First-principles data

Crystal, Symmetry, Case, Method, "Nearest-neighbour Re–Te distance, charge state +2 [Å]", Displacement of Re from the lattice site in charge state +2 [Å], "Nearest-neighbour Re–Te distance, charge state +1 [Å]", Displacement of Re from the lattice site in charge state +1 [Å], "Nearest-neighbour Re–Te distance, charge state 0 [Å]", Displacement of Re from the lattice site in charge state 0 [Å]
ordered Mg₀.₇₅Cd₀.₂₅Te, "P4̄3m, #215", "Re substituting for Mg, chemically ordered alloy", HSE06, 2.58, 0.01, 2.68, 0.01, 2.76, 0.00